DFT results

| compound | space group | system | functional | result |
|---|---|---|---|---|
| Zr₂BC₂ | #139 | - | DFT (r2SCAN) | density 5.99 g/cc; signed distance to the hull of all other phases (positive above) 204 meV atom⁻¹; atomisation energy per atom 7.28 eV atom⁻¹; DOS(E_F) 0.37 per eV per atom |
| Zr₃N₂I₄ | #156 | temperature: 300 | Boltzmann equation in PET-MAD, on a structure that the potential relaxed and DFT didn't | coherence (tunnelling) conductivity normalised to total κ_L at 300 K (BTE, MLIP force constants) 1 %; 4ph share of the total scattering rate of heat-carrying phonons at 300 K (phonon BTE with an ML potential) 4 %; mean free path above which phonons carry half of the heat at 300 K (Boltzmann transport, machine-learned potential) 51.8 nm |
| AuICl2 | P3121 | - | r2SCAN+D4 | density 4.78 g/cc |
| LiPt₂Ga | #225 | - | r2SCAN, from the optical spectrum | plasma frequency ω_p of the free electrons 6.73 eV |